1. ordered In0.5Ga0.5Sb [Pmc21, no. 26], lead at the indium position, 1 out of 8: r²SCAN+SOC (remark: doubtful: it includes the strain energy of another functional's geometry) ΔE_sub 1.1 eV
2. indium gallium aluminum arsenide In3GaAl2As6 [Pm, no. 6], zinc at the aluminum position (site 2 of 2), 1 out of 4: PET-MAD-S 1.6 (machine-learned potential) ΔE_sub 0.9 eV
3. Mg-Ir-Bi compound Mg6IrBi2 [P31m, no. 157], silver at the iridium position, 1 out of 6: MACE-MPA-0 (machine-learned potential) ΔE_sub 0.8 eV
4. Y-Rh-Ga compound YRh4Ga6 [P-6m2, no. 187], gold at the rhodium position (10-fold site), 1 out of 12: DFT-PBEsol ΔE_sub 0.5 eV
5. cubic perovskite BaNbO3 [Pm-3m], Y substituting for Ba, 1 in 8: DFT-PBEsol (remark: doubtful) ΔE_sub 1.6 eV
6. titanium silicide Ti5Si4 [P41212, no. 92], gallium at the silicon position (site 2 of 2), 1 out of 16: DFT-r2SCAN ΔE_sub 0.8 eV
7. nickel zinc oxide Ni3ZnO7 [R-3, no. 148], nitrogen at the oxygen position (next to 3 Ni), 1 out of 28: DFT-HSE06 ΔE_sub 3.8 eV
8. palladium gallium phosphide Pd5GaP [P4/mmm, no. 123], aluminum at the gallium position, 1 out of 4: PET-OMat-S (machine-learned potential) ΔE_sub -0.6 eV
9. thortveitite-type In2Ge2O7 [C2/m], P substituting for In, 1 in 6: MACE-MPA-0 (machine-learned potential) ΔE_sub 2.1 eV
10. Sr5RhAg2 [P-1], Au substituting for Rh, 1 in 4: DFT-HSE06 ΔE_sub -0.9 eV
11. Ca-Y-Pt compound CaY3Pt8 [P3m1, no. 156], copper at the platinum position (site 2 of 4), 1 out of 24: DFT-HSE06 ΔE_sub 0.7 eV
12. ordered Mg0.4Cd0.6Se [I-4m2, no. 119], iodine at the selenium position (site 1 of 3), 1 out of 25: DFT-r2SCAN ΔE_sub 1.4 eV
13. La3GaO [Pm-3m], Cl substituting for O, 1 in 8: TM (remark: doubtful: it includes the strain energy of another functional's geometry) ΔE_sub 4.4 eV
14. ZrSn3S6Te2 [Cm], P substituting for S (site 2 of 4), 1 in 12: DFT (LDA) ΔE_sub 1.5 eV
15. Ba-Ag-In compound BaAgIn6 [P4/mmm, no. 123], palladium at the silver position, 1 out of 4: DFT-PBEsol (remark: doubtful) ΔE_sub -1.0 eV
16. strontium copper silicide SrCuSi3 [I4mm, no. 107], arsenic at the silicon position (5-fold site), 1 out of 27: MACE-MPA-0 (machine-learned potential) ΔE_sub 0.0 eV
17. yttrium scandium indium nitride Y3Sc2InN6 [C2/m, no. 12], zirconium at the yttrium position (site 1 of 2), 1 out of 9: DFT-r2SCAN ΔE_sub -0.4 eV
18. silver tin arsenide AgSn2As3 [Cc, no. 9], indium at the tin position (site 2 of 2), 1 out of 12: TM (remark: doubtful: it includes the strain energy of another functional's geometry) ΔE_sub 0.0 eV
19. LaIr2B2N [I4/mmm, no. 139], lead at the iridium position, 1 out of 10: DFT-HSE06 ΔE_sub 4.8 eV
20. CaYPd4In2 [P-6m2], Sc substituting for Ca, 1 in 4: DFT-HSE06 ΔE_sub -0.2 eV
21. tantalum tungsten selenide TaWSe4 [P-6m2, no. 187], antimony at the tungsten position, 1 out of 4: r²SCAN+rVV10 ΔE_sub 3.6 eV
22. Ta-Ru compound Ta5Ru3 [P4/mmm, no. 123], scandium at the tantalum position (site 3 of 3), 1 out of 20: DFT-HSE06 (remark: doubtful: the cells may differ in a second way, such as a distortion that only some of them made, so their differences needn't come from the stated change) ΔE_sub -1.1 eV
23. BeCN2 [I-4m2, no. 119], germanium at the carbon position, 1 out of 9: PET-OMAD-S (machine-learned potential) ΔE_sub 3.5 eV
24. wurtzite-derived magnesium germanium nitride, beryllium at the germanium position, 1 out of 8: MS2 (remark: doubtful: it includes the strain energy of another functional's geometry) ΔE_sub 2.6 eV